DFT results

DFT-PBEsol gives Al₇Ge₂Si₅Se₆ (P3m1) a volume of 23.8 Å³/atom.

vdW-DF-cx predicts that rhenium sulfide selenide (C2/c) has an exfoliation energy of 20.2 meV/Å².

DFT (r2SCAN) predicts that InGa₃N₄ (Pmn2₁) has a volume of 12.3 Å³/atom.

DFT (r2SCAN) predicts that Fe3Co2NiSi2 (P42/mcm) has a volume of 11.0 Å³/atom.

DFT-PBEsol gives the (112) facet of HfNb₂Sn (P4₂/mmc) a surface energy of 1.76 J/m2.

DFT (r2SCAN) predicts that the (311) facet of NaBiTe₂ (Fd3̄m) has a surface energy of 0.34 J/m2.

DFT (r2SCAN) predicts that Cu₂SiTe₃ (Cc) has a volume of 26.0 Å³/atom.

DFT (r2SCAN) predicts that the (001) facet of Ca₃OsN₃ (Cmcm) has a surface energy of 0.84 J/m2.

DFT (r2SCAN) gives CaNi₂O₄ (P2/c) a bulk modulus of 127 GPa.

DFT (r2SCAN) gives RuVO₄ (Cmmm) a ratio of the second-greatest to the greatest of the three principal plasma energies of 0.94, a share of sunlight that a flat surface absorbs of 59 %, a transmittance of daylight through a film 10 nm thick of 61 %, a plasmonic quality −ε1/ε2 at 633 nm of 0.00, a reflectance at 633 nm of 16 % and a contrast of the reflectance between polarisations at 633 nm of 11 points.

r2SCAN+rVV10 gives the (110) facet of KSbSeS (Cc) a surface energy of 0.24 J/m2.

HSEsol predicts that PbBi2MgTi2O9 (P1) has a computed least direct gap of 4.09 eV, a computed band gap with spin-orbit coupling of 2.98 eV and a density of 7.54 g/cm³.

Meep, on r2SCAN+rVV10 predicts that Hf₂VB₆ (P6/mmm) has a wire-grid extinction ratio at 248 nm of 34.0 dB and a wire-grid transmittance at 248 nm of 44 %.

DFT (r2SCAN) gives Ho6ReO12 (P21/c) a volume of 13.3 Å³/atom.

DFT-PBEsol predicts that TaRh₂GaGe₄ (P4̄n2) has a net magnetic moment of 0.00 μB/atom.

DFT (r2SCAN) gives scandium monogermanide (Pnma) a net magnetic moment of 0.00 μB/atom.